Computed values

Q: What does SOGGA11 give for Ba$_3$LiZn$_2$Cd$_3$Ga$_6$ (No. 5) (remark: doubtful: it includes the strain energy of another functional's geometry)?
A: The formation energy referenced to the Imm2 phases of BaZnCdGa$_2$ and BaLiCdGa$_2$ is -0.596 meV per atom.